Calculated properties

compound & space group & system & theory & remark & result \\
\hline
YRu2Si2 & I4/mmm & averaged over orientations, single crystal with fully diffuse surfaces & r2SCAN + a Boltzmann size-effect model & not checked against measurements; its bulk resistivity comes from a calculation that missed its lab check & resistivity at 295 K for a film thickness of 5 nm 29.5 μΩ·cm; resistivity at 295 K for a film thickness of 10 nm 22.8 μΩ·cm; resistivity at 295 K for a film thickness of 20 nm 19.2 μΩ·cm; resistivity at 295 K for a film thickness of 50 nm 17.2 μΩ·cm \\
Ti2Rh & I4/mmm & (110) top surface, current in that plane and perpendicular to [1-10], single crystal with fully diffuse surfaces & r2SCAN + a Boltzmann size-effect model & not checked against measurements; its bulk resistivity comes from a calculation that missed its lab check & resistivity at 295 K for a film thickness of 5 nm 33.7 μΩ·cm; resistivity at 295 K for a film thickness of 10 nm 25.9 μΩ·cm; resistivity at 295 K for a film thickness of 20 nm 21.0 μΩ·cm \\